DFT results

the gas-phase dissociative electron attachment e⁻ + SiH2(AsH3) → SiH(AsH3)⁻ + H
functional: r2SCAN-D4//ωB97X-D3(BJ)
remark: not checked against measurements; a ground state's spin is unsure
thermochemical reaction threshold ΔE(0 K): 2.36 eV

the gas-phase ion-pair formation e⁻ + GaMe2(OSiH3) → GaMe2⁺ + SiH3O⁻ + e⁻
functional: B2GP-PLYP-D3(BJ)//ωB97X-D3(BJ)
remark: not checked against measurements
thermochemical reaction threshold ΔE(0 K): 7.69 eV

alpha-quartz SiO2 (P3221), vacancy of O next to interstitial H, charge 0, spin 1/2, about C1 symmetry, nucleus: Si with 3 O at 1.62 to 1.64 Å, with the most spin
functional: HSE06
remark: this charge is never the stable one; the isotropic part lacks core polarization
isotropic part of the ²⁹Si hyperfine tensor: -1168 MHz
anisotropic part b of the silicon-29 hyperfine interaction (where A∥ = a + 2b): -59.1 MHz

gas-phase reaction LaEt3 + H2O → LaEt2(OH) + C2H6
functional: CCSD(T)//PBE0-D3(BJ)
remark: not checked against measurements; the reactants first form a complex; the barrier from the reactants' complex may be much higher
single-step enthalpy barrier at 298 K from separated reactants: -63.7 kJ/mol